First-principles data

r2SCAN+rVV10 predicts that Bi2OSe2 (space group C2/m) has a volume of 25.4 Å3/atom.
r2SCAN, for the best-conducting or the mean polarisation gives ordered NiAlGe0.5Si0.5 (space group Pnma) (remark: above a zero of ε1 at 1.94 eV that is too damped to count) a lowest plasmon energy for the most conductive or the average polarisation of 18.13 eV.